Calculated properties

a free-standing (010) film of 2 cation layers cut from polar orthorhombic (Pca21) ZrO2, polar axis c, with 2 H2O taken up on each face per 27 Å² cell by r2SCAN+rVV10 (remark: not checked against measurements) → (d_1,2 − d_bulk)/d_bulk for cation planes numbered from the surface (mean over both sides of the slab) -1.5 %
unsupported 5-cation-layer (111) slab cleaved from ferroelectric o-Hf₀.₅Zr₀.₅O₂ (Pca21), polar axis c, Hf and Zr in alternate planes, in-plane lattice relaxed, with areas as cut, with 1 × (OH⁻ added on the positive face and H⁺ added on the negative face) per 45 Å² cell by r2SCAN+rVV10 (remark: not checked against measurements) → Δd_1,2/d_bulk (cation layers counted from the positive-polarization face) 1.6 %, Δd_2,3/d_bulk (cation layers counted from the positive-polarization face) 1.0 %, Δd_3,4/d_bulk (cation layers counted from the positive-polarization face) 1.4 %, Δd_4,5/d_bulk (cation layers counted from the positive-polarization face) 1.0 %
unsupported 5-cation-layer (111) slab cleaved from ferroelectric o-HfO₂ (Pca21), polar axis c, with 5 H2O taken up on each face per 45 Å² cell by r2SCAN+rVV10 (remark: not checked against measurements) → Δd_1,2/d_bulk (cation layers counted from the positive-polarization face) 1.0 %, Δd_2,3/d_bulk (cation layers counted from the positive-polarization face) 0.8 %, Δd_3,4/d_bulk (cation layers counted from the positive-polarization face) 0.7 %, Δd_4,5/d_bulk (cation layers counted from the positive-polarization face) 0.5 %